Task: estimate the GGA-PBEsol result for Sn2Si3CGe4 (space group R3m).
Answer: density of states N(E) averaged over approximately EF ± 0.2 eV 0.105 states/eV per atom

Q: What does PBE+D3(BJ) give for Si2Bi2O (space group I4/mmm) (at 2 GPa)?
A: The density of states N(E) averaged over approximately EF ± 0.2 eV is 0.363 states/eV per atom.

Q: What does revTPSS give for ordered Ta0.75Nb0.25Si (space group Pmmm)?
A: The density of states N(E) averaged over approximately EF ± 0.2 eV is 0.581 states/eV per atom.

Q: What does LDA give for ZnSiN2 (zinc silicon nitride) (space group P-6m2)?
A: The density of states N(E) averaged over approximately EF ± 0.2 eV is 0.269 states/eV per atom and the Fermi-surface average of vF is 5.283 10⁵ m/s.

Q: What does AM05 give for 2H-silver?
A: The density of states N(E) averaged over approximately EF ± 0.2 eV is 0.281 states/eV per atom and the Fermi-surface average of vF is 13.31 10⁵ m/s.

Q: What does vdW-DF-C09 give for a two-dimensional (2D) nanosheet of HfSnS2Se2 (-0.8% biaxial strain in its plane)?
A: The density of states N(E) averaged over approximately EF ± 0.2 eV is 0.177 states/eV per atom, the total energy per atom referenced to zero strain is 1.320 meV per atom and the average in-plane stress σ2D (+ tensile, − compressive) is -0.671 N/m.

Task: estimate the r²SCAN result for Sr2HfRuO6 (space group C2/m) (+3% biaxial strain in the (001) plane).
Answer: density of states N(E) averaged over approximately EF ± 0.2 eV 0.187 states/eV per atom, spin polarization P close to the Fermi level -100 %, largest single-site spin moment (m_max) 1.485 μ_B, total energy per atom referenced to zero strain 16.16 meV per atom and mean in-plane stress σ∥ (positive = tensile) 7.027 GPa

Q: What does LDA give for La3Sn (space group Pm-3m)?
A: The density of states N(E) averaged over approximately EF ± 0.2 eV is 1.300 states/eV per atom, the Fermi-surface average of vF is 3.409 10⁵ m/s, the polycrystalline shear modulus in the Voigt-Reuss-Hill approximation is 26.33 GPa, the Young's modulus (Voigt–Reuss–Hill average) is 67.38 GPa, the elastic stiffness coefficient c11 is 75.25 GPa and the elastic stiffness coefficient c12 is 38.80 GPa.

Task: estimate the GGA-PBEsol result for HfC (hafnium carbide) (space group Fm-3m) (on the lattice of TiC).
Answer: density of states N(E) averaged over approximately EF ± 0.2 eV 0.122 states/eV per atom

Q: What does revPBE+SOC give for body-centered cubic niobium?
A: The density of states N(E) averaged over approximately EF ± 0.2 eV is 1.475 states/eV per atom and the Fermi-surface average of vF is 5.716 10⁵ m/s.

Task: estimate the PBE+D3(BJ) result for SnSeTe (space group P3m1) (on the lattice of PtSeTe).
Answer: density of states N(E) averaged over approximately EF ± 0.2 eV 0.377 states/eV per atom, Fermi-surface average of vF 9.716 10⁵ m/s, elastic stiffness coefficient c11 178.6 GPa, elastic stiffness coefficient c12 109.3 GPa, elastic stiffness coefficient c13 149.1 GPa and elastic stiffness coefficient c33 139.3 GPa

Q: What does rSCAN give for PbGe (space group F-43m)?
A: The density of states N(E) averaged over approximately EF ± 0.2 eV is 0.142 states/eV per atom.

Q: What does PBE+D3(BJ) give for La2Cu2Ag (space group P4/mbm) (remark: doubtful)?
A: The density of states N(E) averaged over approximately EF ± 0.2 eV is 0.696 states/eV per atom.

Q: What does GGA-PBEsol give for Sn7Ge (space group P-43m)?
A: The density of states N(E) averaged over approximately EF ± 0.2 eV is 0.078 states/eV per atom.

Q: What does GGA-PBEsol give for MoTaN2 (space group P63/mmc)?
A: The density of states N(E) averaged over approximately EF ± 0.2 eV is 0.328 states/eV per atom.

Task: estimate the r²SCAN result for TiWZrC2 (space group R3m).
Answer: density of states N(E) averaged over approximately EF ± 0.2 eV 0.296 states/eV per atom

Task: estimate the MS2 result for TiTaRu2 (space group P4/mmm).
Answer: density of states N(E) averaged over approximately EF ± 0.2 eV 0.681 states/eV per atom and Fermi-surface average of vF 3.415 10⁵ m/s

Task: estimate the GGA-PBE result for TaNb2C3 (space group P-3m1) (+1.2% uniaxial strain along [0001]).
Answer: density of states N(E) averaged over approximately EF ± 0.2 eV 0.342 states/eV per atom, total energy per atom referenced to zero strain 2.206 meV per atom and applied uniaxial stress (σ > 0 for tension) 5.294 GPa

Q: What does AM05 give for AlB2-type ZrB2 (space group P6/mmm)?
A: The density of states N(E) averaged over approximately EF ± 0.2 eV is 0.102 states/eV per atom.

Q: What does LDA give for ordered Zr0.5Ti0.5Si0.5Ge0.5 (space group Pm) (at 6 GPa)?
A: The density of states N(E) averaged over approximately EF ± 0.2 eV is 0.261 states/eV per atom.

Q: What does LDA give for TaWO4 (space group Cmmm)?
A: The density of states N(E) averaged over approximately EF ± 0.2 eV is 0.513 states/eV per atom.

Q: What does LDA give for GeSi5C2 (space group R3m) (+1% biaxial strain in the (0001) plane)?
A: The density of states N(E) averaged over approximately EF ± 0.2 eV is 0.227 states/eV per atom.

Experiment gives MnPt (tetragonal, P4/mmm) an ordered moment of 4.3 μB (for Mn, 290 K).
Q: What does revTPSS give for B2 platinum manganese (space group Pm-3m) (remark: not the ground state)?
A: The density of states N(E) averaged over approximately EF ± 0.2 eV is 0.524 states/eV per atom, the Fermi-surface average of vF is 6.493 10⁵ m/s, the spin polarization P close to the Fermi level is -38.08 % and the largest single-site spin moment (m_max) is 3.879 μ_B.

Task: estimate the RPBE result for Mn2Fe2PtNi5 (space group P4mm) (-1% uniaxial strain along [001]).
Answer: density of states N(E) averaged over approximately EF ± 0.2 eV 0.989 states/eV per atom, spin polarization P close to the Fermi level -48.79 % and largest single-site spin moment (m_max) 3.469 μ_B